compound, symmetry, case, functional, remark, result
Cd3Hg2Se5, "R3m, #160", -, PBEsol+D3(BJ), -, calculated band gap 0.00 eV
PdPtAgGa, "I4/mmm, #139", -, MACE-MPA-0 (machine-learned potential), without LO-TO splitting, highest zone-center phonon frequency 191 cm-1
Ag2ZrP2, P-3m1, -, HSE06, -, shear modulus (Hill average) 53.90 GPa; Young's modulus (Hill average) 138.3 GPa; elastic constant C11 185.7 GPa; elastic constant C12 80.26 GPa; elastic constant C13 73.61 GPa; elastic constant C33 139.9 GPa
SnZn4Se2Te3, "R3m, #160", -, LDA, doubtful: it includes the strain energy of another functional's geometry, formation energy -0.17 eV/atom
Rb2Ag2TiSe4, "C222, #21", -, optB88-vdW, -, formation energy -0.98 eV/atom
RhPt2Sn, P4/mmm, -2.4% uniaxial strain along [110], HSE06, -, volume 15.5 Å³/atom
RuAl2, Fddd, -, PBEsol, -, lowest optical phonon at the zone centre (negative if imaginary) 130.4 cm⁻¹
MgZn3Te4, "R3m, #160", -, r²SCAN, -, volume 29.8 Å³/atom